Computed values

crystal; symmetry; case; theory; remark; result
triclinic Li₁₈ScHf₃Zr₅N₁₇; P1; -; hybrid DFT (HSE06); -; computed energy gap including spin-orbit interaction 1.71 eV
orthorhombic BeSiN₂; Pmc2₁; -; a calculation of effective masses (r2SCAN on HSE06's structure, without spin-orbit coupling); -; energy separation between the highest and second-highest valence bands at the VBM k-point 0.08 eV
orthorhombic CaNiO₃; Pnma; -; DFT (r2SCAN); -; heat of formation -1.92 eV per atom
(201)-oriented monoclinic Al₂TiO₅ surface; Cc; -; DFT (r2SCAN); may be polar; surface energy γ 1.79 J m⁻²
L21 Pd₂MnAl; -; -; DFT (r2SCAN); -; V/N 14.6 A^3/atom
rhombohedral CuBe₃AlO₅; R3m; -; DFT (r2SCAN); -; heat of formation -2.69 eV per atom
rhombohedral CaSnF₆; R3̄; -; r2SCAN+rVV10; -; heat of formation -3.36 eV per atom
monoclinic ScAg₃Hg₂; C2/m; -; DFT (r2SCAN); -; "ρ_calc 11.07 g/cc; decomposition energy (negative if stable) 38 meV/atom; energy of cohesion 2.41 eV per atom; density of states at the Fermi level 0.31 per eV per atom"
tetragonal Zr₃Pd₅In; P4/nmm; -; DFT (r2SCAN); -; "ρ_calc 9.47 g/cc; decomposition energy (negative if stable) 83 meV/atom; energy of cohesion 5.14 eV per atom; density of states at the Fermi level 0.68 per eV per atom"
Sr8Zn15SiP16; P3m1; -; LAK; -; heat of formation -0.78 eV per atom
monoclinic Ca₂BiAlO₆; P2₁/c; -; r2SCAN+rVV10; -; B0 164 GPa
triclinic Cu₁₆Ga₇SnB₈PS₃₁; P1; -; r2SCANh; -; V/N 16.4 A^3/atom
Ag2Al3C; P-3m1; (0001) surface; DFT (r2SCAN); -; surface energy γ 0.87 J m⁻²
Ta2Co5Rh; P4/mmm; interstitial H; DFT (r2SCAN); -; "binding energy of an extra hydrogen atom to the host lattice 0.34 eV; ΔV on adding one H atom 1.4 Å^3; ΔM_tot of the cell on adding one H atom -0.90 Bohr magnetons; drop in the cell's total magnetization with one H atom added 0.90 Bohr magnetons"
tetragonal Fe₄NiSb₄; I4/m; -; DFT (r2SCAN); -; "maximum magnetic moment on an individual atom 2.78 Bohr magnetons; magnetic polarization J 0.75 T; abs((N_↑ − N_↓)/(N_↑ + N_↓)) at EF 1 %; min(E_non-FM) − EFM 22 meV per magnetic atom"
triclinic Cu₇HfMo₃O₁₆(CO₄); P1; -; hybrid DFT (HSE06); -; heat of formation -1.42 eV per atom